First-principles data

gas-phase dissociation GaH2(OEt) → GaH2 + OEt
functional: r2SCAN-D4//ωB97X-D3(BJ)
remark: not checked against measurements; a structure keeps a stray imaginary mode
bond strength (BDE, 0 K): 3.78 eV

ZrO₂:Ce (Pca2₁, Ce on 6.25% of cation sites), (111) film at -2% biaxial strain, one quasi-random Zr30Ce2O64 cell, uniform polarization reversal with the polar and spacer layers swapping roles
functional: r2SCAN+rVV10
mean anion shift relative to the cation sublattice: 0.574 Å
effective charge per anion over the polarisation reversal path: -1.97 e

a-SiO₂ with a surface OH coverage of 4.1 per nm², reaction [C5H13O2Si]* + Mo(PhEt)2 → [C5H13O2Si]Mo(PhEt)* + PhEt (Mo(PhEt)2 = bis(ethylbenzene)molybdenum) at a full inhibitor layer of trimethoxy(propyl)silane (bound by Si(nPr)(OMe)3 + H* → SiC5H13O2* + CH4O; 2.8 per nm²), less one molecule per cell,, 1.45 nm² cell, gas at 10 Pa
functional: transition-state theory on HSE06-D3(BJ)//r2SCAN+rVV10
remark: not checked against measurements; from a constrained structure, not a true saddle; one patch of a glass that a learned potential made; the constraint may raise the top; the slab has a lower form; with estimated vibrations
log10 of the site-normalized net reaction rate in s⁻¹ at 150 °C, with competing channels neglected: -26.6
log10 of the site-normalized net reaction rate in s⁻¹ at 250 °C, with competing channels neglected: -21.9
log10 of the site-normalized net reaction rate in s⁻¹ at 350 °C, with competing channels neglected: -18.7

a free-standing (110) film of 10 cation layers cut from monoclinic (P21/c) HfO2, bare
functional: one-shot HSE06 on r2SCAN+rVV10 orbitals and geometries
remark: not checked against measurements; the k-mesh can miss a band edge
energy from the valence band maximum to the vacuum level (average of both surfaces): 6.83 eV
electron affinity χ (two-surface average): 1.51 eV
theoretical E_gap (counting any surface states): 5.32 eV

H₁₂Si₁₀₈ model of a-Si:H with 10% H, reaction Si-Si + H2O → Si-OH + H-Si of one molecule with one Si-Si bond, at one 2.35 Å bond picked as typical, with the attacked Si bonded to 4 Si, and the leaving Si to 4 Si at angles of 98°, 100° and 102° to the bond
functional: transition-state theory on r2SCAN+rVV10
remark: not checked against measurements; a learned potential made the glass; other bonds change too; may be several orders of magnitude too high; the highest of 3 saddles; no tunnelling or back reaction
log10 rate coefficient (s⁻¹, molecule already at the bond, 25 °C): 0.0

iridium acetylacetonate complex Ir(acac)3 adsorbed on Ir(111), acac: acetylacetonate
functional: detailed balance with unit sticking on rev-vdW-DF2
remark: this method missed its lab check on binding energies
log10 of the thermal desorption rate constant k_des in s⁻¹ at 200 °C: -1.2
log10 of the thermal desorption rate constant k_des in s⁻¹ at 300 °C: 3.0
log10 of the thermal desorption rate constant k_des in s⁻¹ at 400 °C: 5.9

zinc-blende GaSb, arsenic-on-gallium substitution (AsGa)
functional: DD-RSH-CAM
remark: an unsure finite-size correction; spin-orbit coupling matters here, and is left out
(+/0) defect level above the top of the valence band: 0.41 eV
(+/0) defect level below the bottom of the conduction band: 0.60 eV

cubic CaF₂, interstitial sodium diffusion, path: the lowest for long-range travel, charge +1
functional: HSE
remark: not checked against measurements
ΔP_min, lowest principal value of the transition-state elastic dipole tensor less the orientational average of the ground-state one (P > 0 for expansion): 2.7 eV
middle principal value of the elastic dipole difference between the transition state and the orientational average of the ground state, positive for expansion: 3.9 eV
maximum eigenvalue of the elastic dipole difference P_saddle − ⟨P_gs⟩, with ⟨ ⟩ the average over orientations (positive = expansive): 10.4 eV

Si dopant on the Al sublattice at the (101̄0)-plane 180° domain wall in wurtzite AlN, the zigzag inversion boundary IDB*, at +4% biaxial strain across the polar axis, charge +1, one defect per 94 Å² of wall
functional: HSE06 on r2SCAN+rVV10 geometries
remark: not checked against measurements; uncorrected for its images' field, which can attract the wall
E_b to the domain wall (positive if attractive): 0.065 eV
absolute domain-to-domain energy difference of the defect: 0.000 eV

Au atom occupying an Ti site in amorphous TiSi, mean over sites
functional: RPBE on r2SCAN geometries
remark: not checked against measurements; a learned potential made the glass; some hops differ from the host atom's; only 1 site gave a value; sites were chosen for an easy hop of the host's atom
attractive interaction energy with a neighbouring Ti vacancy (negative if repulsive): 0.51 eV
vacancy-hop activation energy relative to Ti self-diffusion (migration barrier difference minus binding energy): -0.80 eV

CHC(ads) → C2(ads) + H(ads) on the Mo(110) surface
functional: harmonic transition-state theory on r2SCAN+rVV10//rev-vdW-DF2
remark: the same calculation in rev-vdW-DF2 missed its lab check on barriers
log10 k_fwd (s⁻¹) at 200 °C: 3.6
log10 k_fwd (s⁻¹) at 300 °C: 5.3
log10 k_fwd (s⁻¹) at 400 °C: 6.5
log10 of the backward rate constant in site⁻¹ s⁻¹ at 300 °C and unit coverages: 2.6

CuAu-ordered GaAlAs₂ (space group P4̄m2, #115), oxygen-on-arsenic substitution (OAs), an ordered alloy
functional: HSE
nearest-neighbour O–Al distance, charge state +1: 1.76 Å
Δr(O) from the lattice site, q = +1: 0.67 Å
nearest-neighbour O–Al distance, charge state -1: 1.73 Å
Δr(O) from the lattice site, q = -1: 1.08 Å

monoclinic ZrO2 (space group P21/c), Zn on Zr's site
functional: r²SCAN
Bader charge of the Zn atom in charge state 0: 1.41 e
Bader charge of the Zn atom in charge state -2: 1.40 e

N atom occupying a grain-boundary interstice in hcp Ru, asymmetric 70° boundary, (10 6̄ 4̄ 1)/(8 6̄ 2̄ 9̄), site ranked 92 of 130 from the most stable by a learned potential, 0.99 solute atoms per nm²
functional: r²SCAN
remark: not checked against measurements
segregation energy, E_seg = E(segregated) − E(most stable site in bulk Ru): -0.49 eV

B-Ta₂O₅, hafnium-on-tantalum substitution (HfTa)
functional: r2SCAN with HSE06 band edges + a polaron self-interaction correction
remark: a charge may not be stable; this method missed its lab check on levels
zero-phonon transition energy for electron capture by the q = 0 defect: 3.87 eV
Franck-Condon shift d_FC for capture of an electron by a center of charge 0: 1.20 eV
average vibrational quantum for electron capture by a centre of charge 0: 52 meV
lower bound on the Huang–Rhys factor S for electron capture in charge state 0: 23.0
classical energy barrier to non-radiative electron capture by the defect in charge state 0: 1.48 eV
emission linewidth at 300 K for electron capture by the 0 charge state: 0.67 eV

Br-covered W(110) (0.9 Br atoms per nm² on the terrace), etch step *WBr3 + *Br → WBr4(g) (the W is an adatom, and takes Br from the terrace), 1.13 nm² cell
functional: rev-vdW-DF2//r2SCAN+rVV10
remark: not checked against measurements; the open-shell product is less sure
E_des of the product from its lowest-energy adsorbed state found: 5.82 eV

V_O with added S near the a-Al₂O₃/a-InGaZnO₄ interface, 2.0 Å into the amorphous Al2O3 from interface 1
functional: HSE
remark: one site in one model; a metastable level; this method missed its lab check
(+1/0) charge transition level above the VBM of amorphous InGaZnO₄: 1.17 eV

gaseous TiI2, name: titanium diiodide
functional: r2SCAN-D4//ωB97X-D3(BJ)
remark: not checked against measurements; a ground state's spin is unsure; probably a little low, as the bonds to iodine come out too short
anion vertical detachment energy: 1.88 eV

the gas-phase dissociation MoCp2(OMe)⁻ → MoCp2 + OCH3⁻
functional: ωB97M-V//ωB97X-D3(BJ)
remark: not checked against measurements
E_diss at 0 K: 1.96 eV

gas-phase dissociative electron attachment e⁻ + BH(OEt) → B(OEt)⁻ (as loosely held pieces) + H
functional: CCSD(T)//ωB97X-D3(BJ)
remark: not checked against measurements
thermochemical threshold E_th(0 K): 1.46 eV

gas-phase negative ion formation via e⁻ + SeOF → SeF⁻ + O
functional: PBE0-D3(BJ)//ωB97X-D3(BJ)
remark: not checked against measurements
thermochemical threshold E_th(0 K): 2.18 eV

substitutional chlorine impurity (Cl_O) in an amorphous oxide of In and Zn in the atomic ratio 2:1, at an O site originally bonded to In at 2.11 Å, In at 2.14 Å, In at 2.16 Å, Zn at 2.39 Å, Fermi level at the conduction band minimum, against ½Cl2 and ½O2
functional: DD-PBE0
remark: a learned potential made the glass; not checked against measurements; one site in one model
defect formation energy, q = +1: 1.45 eV

amorphous 2:2:1 indium-gallium-zinc oxide, O atom (neighbours Ga at 1.89 Å (which has 4 O), In at 2.12 Å (6 O), In at 2.31 Å (5 O)), defect-free, quenched sample 1, 1 eV broadening, energy scale calibrated to ZnO's measured peak
functional: r2SCAN with a full core hole
remark: such values missed their lab check; a learned potential made the glass
O K-edge onset energy (σ = 0.25 Mb): 531.95 eV
centre of gravity of the oxygen K-edge X-ray absorption spectrum over 528–548 eV: 537.93 eV
photon energy of the 1st of 2 absorption maxima at the oxygen K edge: 533.7 eV
E_peak (O K-edge XAS, 2nd of 2 peaks): 536.9 eV

wurtzite GaN co-doped with Ca (25% of cation sites) and Ti (25% of cation sites), stress-free, one quasi-random Ga24Ca12Ti12N48 cell, single domain
functional: HSE
remark: not checked against measurements
piezoelectric tensor element e33: 1.40 C m⁻²
piezoelectric tensor element e31: -0.43 C m⁻²
piezoelectric tensor element e15: -0.23 C m⁻²
effective e31 of a clamped film: -1.19 C m⁻²

second transition state in the aqueous cleavage of the Si-N bond of Si(SiH3)(NH2)2-NHSiH3 (a cluster model of silicon-rich nitride) by HF with H3O⁺, 3 further explicit waters, etchant at 1 mol/L, its parts already together, associative path; at this point: Si-O forms
functional: ωB97M-V/SMD//B3LYP-D4
Si-N Wiberg bond order (bond to the leaving group): 0.76
IAO charge on the central Si atom: 1.39 e
intrinsic atomic orbital (IAO) charge of the departing nitrogen: -1.17 e
Wiberg bond index (WBI) for the incipient Si–O bond: 0.20

bare Cu(111), reaction RuO4 → RuO4* (between the inhibitors) at a full inhibitor layer of trichloro(propyl)silane (bound by Si(nPr)Cl3 → SiC3H7Cl2* + Cl*; 2.0 per nm²), 1.48 nm² cell
functional: optB88-vdW//r2SCAN+rVV10
remark: not checked against measurements; the inhibitors move aside, over an unknown barrier
ΔE_rxn (separated reactants → adsorbed products): -3.25 eV

a-Al₂O₃ with a surface OH coverage of 7.2 per nm², bis(ethylbenzene)molybdenum adsorbed on a full inhibitor layer of bis(dimethylamino)dimethylsilane (bound by SiMe2(NMe2)2 + H* → SiC4H12N* + C2H7N; 1.8 per nm²), 1.11 nm² cell
functional: transition-state theory on rev-vdW-DF2//r2SCAN+rVV10
remark: not checked against measurements; crowded by its periodic images; one patch of a glass that a learned potential made; the slab has a lower form; with estimated vibrations
Arrhenius activation energy of molecular desorption at 250 °C: 0.62 eV
log10 k_des (k_des in s⁻¹) for desorption of the intact molecule at 150 °C: 11.0
log10 k_des (k_des in s⁻¹) for desorption of the intact molecule at 250 °C: 12.4

clean Si(001)-2×1, with one P atom in the nearest like top site that isn't bonded to the site, reaction PH3(g) → PH2* + H* (dissociative adsorption) at the two atoms of one dimer (bare Si and bare Si), 2.36 nm² cell
functional: HSE06-D3(BJ)//r2SCAN+rVV10
remark: r2SCAN+rVV10 missed its lab check on barriers; the adsorbed state is at another site
activation barrier relative to the adsorbed state: 0.82 eV

NbRh3 (space group P63/mmc), r2SCAN structure
functional: HSE06 + Boltzmann transport with a constant relaxation time
remark: the same calculation in r2SCAN missed its lab check on Hall coefficients for a constant mean free path; may not be converged
ordinary R_H at 295 K (H ∥ a, low-field limit, negative if electron-like): 2.09 ×10⁻¹⁰ m³/C
weak-field ordinary Hall constant at 295 K for a c-axis field (positive if hole-like): 4.94 ×10⁻¹⁰ m³/C
295 K ordinary Hall coeff. (low field, avg. over directions, − for electrons, + for holes): 3.04 ×10⁻¹⁰ m³/C

hydrogenated amorphous silicon nitride (SiN:H) with 20% H (modelled as Si44N62H26), one He atom, at one cell's bottleneck, in a ring of 6 Si and 6 N atoms, centred 1.65 Å from the nearest atom of the undisturbed glass, closest contact He to H 1.76 Å, at the transition state
functional: r2SCAN+rVV10
remark: the glass is a bond-switching model
largest harmonic wavenumber of the guest species with the host immobilized: 700 1/cm
2nd highest harmonic frequency of the guest (host atoms fixed): 510 1/cm

P63mc ZnO containing 2.6×10²¹ cm⁻³ of Zr_Zn substitutional defects (6.25% of Zn sites), periodic array of neutral dopants, at the undoped r2SCAN lattice, no spin-orbit coupling
functional: HSE06 on r2SCAN geometries
remark: not checked against measurements
ε_F − ε_c for the undoped host with a jellium background at matched electron concentration: 2.627 eV

atomic O on the Si-terminated tetragonal MoSi2(112) surface, 1.2 O atoms/nm², most stable site
functional: BEEF-vdW on rescaled rev-vdW-DF2 geometries
remark: the same calculation in rev-vdW-DF2 missed its lab check on pure metals
ΔE_O = E(O*) − E(*) − [E(H₂O, gas) − E(H₂, gas)]: -0.84 eV